First-principles data

| formula | space group | method | formation energy from the elements [eV/atom] |
|---|---|---|---|
| RuRh2Al8 | Immm | DFT-r2SCAN | -0.66 |
| FeNi4 | I4/m | DFT-r2SCAN | -0.06 |
| KLiBi2F8 | P-1 | DFT-r2SCAN | -2.73 |
| PtCu3Zn4 | Pmma | DFT-r2SCAN | -0.24 |
| GdMnFeGe2 | I-4m2 | DFT-r2SCAN | -0.50 |
| Cs3Pb2PaSe6 | C2/m | r2SCAN+rVV10 | -1.33 |
| Ti6TaFe5 | Immm | DFT-r2SCAN | -0.07 |
| Tl3Ac2UTe6 | C2/m | r2SCAN+rVV10 | -1.16 |
| Hg3CdH4 | Immm | r2SCAN+rVV10 | 0.14 |
| Er3Ir4Ge13 | Pm-3n | DFT-r2SCAN | -0.50 |
| Mg2WMoO6 | P1 | r2SCAN+U | -2.44 |
| K2Mn2O3 | P21/c | r2SCAN+U | -1.76 |
| CaLaPd2Pt6B2 | P6/mmm | DFT-r2SCAN | -0.84 |
| BaLa2In2S7 | Pbam | DFT-r2SCAN | -1.83 |
| Mg2Rh3Ga | P-3m1 | DFT-r2SCAN | -0.65 |
| CaMn5P3 | Cmcm | DFT-r2SCAN | -0.64 |